Computed values

## VOCl, two-dimensional (2D) nanosheet, isotropic in-plane strain of +1.2%
DFT (PBEsol) results
density of states within about 0.2 eV of the Fermi energy: 0.773 states/eV per atom
electron spin polarization in an energy window around EF: 99.80 %
maximum local spin moment: 1.852 μB
elastic strain energy: 2.633 meV per atom
average in-plane stress (tensile positive): 1.882 N/m

## wurtzite BeSe
DFT-LDA results
remark: doubtful: it includes the strain energy of another functional's geometry
total energy per atom referenced to the zinc-blende (B3) structure: 5.85 meV per atom

## LaBiAl2O6 (No. 125)
HSE06@PBE results
theoretical electronic band gap: 4.31 eV

## CoNi3Si8 (No. 12), +1.5% (010) biaxial strain
MACE-MPA-0 (machine-learned potential) results
mean atomic volume: 13.5 A^3/atom